According to r2SCAN, a BaThAs2(10-14) slab (R-3m) has an IP of 3.7 eV. At the r2SCAN level, a CaWN2(0001) slab (P6_3/mmc) shows an IP of 3.2 eV. According to r2SCAN, a WO3(10-10) slab (P31m) has an IP of 8.6 eV. At the r2SCAN level, a BaAu2O2(103) slab (I4_1/amd) shows an IP of 4.4 eV.